Simulation summary

ScCu4As2 (space group P42/mnm, no. 136) by PBEsol -> electronic density of states near the Fermi level (within about 0.4 eV) 0.316 states/eV per atom
UAu2 (space group Cmmm, no. 65), (001) in-plane biaxial strain of +3% by LDA -> electronic density of states near the Fermi level (within about 0.4 eV) 1.651 states/eV per atom, strain energy 32.70 meV/atom, average in-plane stress (σ_xx + σ_yy)/2 (tensile > 0) 8.704 GPa
TaAs2BiO10 (space group Fmm2, no. 42), pressure: 8 GPa by PBEsol -> electronic density of states near the Fermi level (within about 0.4 eV) 0.196 states/eV per atom
Cr2BiTe6 (space group P-31m, no. 162), in the ferromagnetic phase by PBEsol+SOC -> electronic density of states near the Fermi level (within about 0.4 eV) 0.522 states/eV per atom, largest single-site spin moment (m_max) 2.631 Bohr magnetons, largest absolute orbital contribution to an atom's magnetic moment 0.024 Bohr magnetons
Pu2C3-type yttrium sesquicarbide, pressure: 16 GPa by r²SCAN -> electronic density of states near the Fermi level (within about 0.4 eV) 0.331 states/eV per atom
Ge8SiC7 (space group P3m1, no. 156), pressure: 1.5 GPa by LDA+SOC -> electronic density of states near the Fermi level (within about 0.4 eV) 0.243 states/eV per atom
Co5Pd2Ni5 (space group C2/m, no. 12) by PBEsol -> electronic density of states near the Fermi level (within about 0.4 eV) 1.157 states/eV per atom, spin polarisation near the Fermi level -66.59 %, largest single-site spin moment (m_max) 1.744 Bohr magnetons
W3PtS6Se2 (space group C2/m, no. 12) by r²SCAN+rVV10 -> electronic density of states near the Fermi level (within about 0.4 eV) 0.369 states/eV per atom
Co2Ni3PtGe6 (space group Pm, no. 6), constrained to the Co2Ni3PtSi6 lattice by PBEsol -> electronic density of states near the Fermi level (within about 0.4 eV) 0.288 states/eV per atom
Ti4Ru3Cu (space group Pmmm) by BEEF-vdW -> electronic density of states near the Fermi level (within about 0.4 eV) 0.631 states/eV per atom
Rb2NaTa3Se9 (space group P-3m1, no. 164) by AM05 -> electronic density of states near the Fermi level (within about 0.4 eV) 0.385 states/eV per atom
FeIr2 (space group P21/m) by PBEsol -> electronic density of states near the Fermi level (within about 0.4 eV) 1.089 states/eV per atom, largest single-site spin moment (m_max) 2.228 Bohr magnetons
Cu6MoO8 (space group Pm-3, no. 200) by mBEEF -> electronic density of states near the Fermi level (within about 0.4 eV) 0.740 states/eV per atom
NbPt4S6Se4 (space group P3m1) by HSE06 -> electronic density of states near the Fermi level (within about 0.4 eV) 0.128 states/eV per atom
MgNi2Te3 (space group P6322, no. 182), (0001) in-plane biaxial strain of +0.8% by SCAN -> electronic density of states near the Fermi level (within about 0.4 eV) 0.578 states/eV per atom
Cu3IrGa8 (space group Pm-3m, no. 221) by LDA (remark: doubtful) -> electronic density of states near the Fermi level (within about 0.4 eV) 0.374 states/eV per atom
Ca3Ag2Sn2As4 (space group P-3m1, no. 164), (0001) in-plane biaxial strain of -0.5% by HSE06 -> electronic density of states near the Fermi level (within about 0.4 eV) 0.090 states/eV per atom
Mn5B6 (space group Cmmm, no. 65), spin-unpolarized by r²SCAN -> electronic density of states near the Fermi level (within about 0.4 eV) 0.937 states/eV per atom, energy referenced to the solution from a ferromagnetic initial guess 535.9 meV per Mn atom
NiSi2P3 (space group Cm, no. 8), Cm atomic arrangement by r²SCAN -> electronic density of states near the Fermi level (within about 0.4 eV) 0.287 states/eV per atom, energy relative to the ordered Imm2 structure 54.43 meV/atom
NiNbGe2 (space group P4/nmm, no. 129), in the ferromagnetic phase by PBEsol -> electronic density of states near the Fermi level (within about 0.4 eV) 0.597 states/eV per atom, spin polarisation near the Fermi level -6.39 %, largest single-site spin moment (m_max) 0.239 Bohr magnetons
Y2HfTaZn12 (space group P-6m2, no. 187) by LDA -> electronic density of states near the Fermi level (within about 0.4 eV) 0.424 states/eV per atom
Ru2NiCuAl2 (space group P4mm, no. 99), under uniaxial strain of +0.5% in the [100] direction by r²SCAN -> electronic density of states near the Fermi level (within about 0.4 eV) 0.819 states/eV per atom, strain energy 0.118 meV/atom, applied uniaxial stress (σ > 0 for tension) 0.712 GPa
TaWV2S8 (space group Pmm2, no. 25), in the ferromagnetic phase by rev-vdW-DF2 -> electronic density of states near the Fermi level (within about 0.4 eV) 0.551 states/eV per atom, spin polarisation near the Fermi level -3.45 %, largest single-site spin moment (m_max) 0.713 Bohr magnetons
V3Ru2 (space group C2/m, no. 12) by HSE06 -> electronic density of states near the Fermi level (within about 0.4 eV) 0.617 states/eV per atom